VMn₂Co(110) surface (Fm3̄m, #225), 8.0 Å film
functional: LDA
remark: doubtful
work function: 4.54 eV

Pd₂ZnIn₂, (100)-cut slab, about 10 Å thick (on the ordered crystal's own axes), with Mg for the outermost In
functional: PBEsol
work function: 3.93 eV